Calculated properties

Q: What does MS0 give for a neutral V vacancy in V2W (Fd-3m) (24-atom cell, W-rich)?
A: The defect formation energy is 2.67 eV.

Task: estimate the HSE06 result for a neutral Cu vacancy in Au7Cu2 (P-62m) (27-atom cell, Au-rich) (remark: doubtful: it includes the strain energy of another functional's geometry).
Answer: defect formation energy 0.51 eV

Q: What does HSE06 give for a neutral C vacancy (next to 5 Hf and 1 Zr) in Hf3Zr2C2N3 (I4mm) (50-atom cell, from the pure elements) (remark: doubtful: it includes the strain energy of another functional's geometry)?
A: The defect formation energy is 1.79 eV.

Task: estimate the AM05 result for a neutral Ir vacancy defect in CuIrRhSi (F-43m) (32-atom supercell, referenced to the pure elements) (remark: doubtful: it includes the strain energy of another functional's geometry).
Answer: defect formation energy 1.26 eV